LiBe2BS4 (I-4); r²SCAN; bulk modulus B: 89 GPa
Al3RhSrSi3 (No. 25); r²SCAN; bulk modulus B: 98 GPa
yttrium oxytungstate (No. 19); r²SCAN; bulk modulus B: 148 GPa
BaLa2ZnO5 (I4/mcm); r²SCAN; bulk modulus B: 118 GPa